hybrid DFT (HSE06) predicts that rhombohedral Sc2AlGaO6 in R3 (remark: doubtful: it includes the strain energy of another functional's geometry) has an energy of mixing from Sc3GaO6 and Al3GaO6 in the R3 structure of 18.25 meV/atom.

hybrid DFT (HSE06) gives rhombohedral ScAl2GaO6 in R3 (remark: doubtful: it includes the strain energy of another functional's geometry) an energy of mixing from Sc3GaO6 and Al3GaO6 in the R3 structure of 27.46 meV/atom.